DFT results

[r²SCAN+rVV10] amorphous SiO2 with 4.1 OH per nm², reaction O-[C3H9Si]* + TiI4 → O-TiI3* + [C3H9Si]I at a full inhibitor layer of (dimethylamino)trimethylsilane (bound by SiMe3(NMe2) + H* → SiC3H9* + C2H7N; 2.8 per nm²), less one molecule per cell,, 1.45 nm² cell (remark: one patch of a glass that a learned potential made; the slab has a lower form): Si–I distance between the reacting atoms in the transition state = 3.95 Å, Ti–O distance between the reacting atoms in the transition state = 1.96 Å, Si–O distance between the reacting atoms in the transition state = 2.81 Å, Ti–I distance between the reacting atoms in the transition state = 2.70 Å